crystal	case	theory	interatomic distance d_N–W from the defect N, averaged over 3 adjacent W atoms [Å]
2H-tungsten disulfide	nearest-neighbor N_S–v_S pair, 2H polytype, at the measured lattice, charge -1, C1 symmetry	RPBE	2.032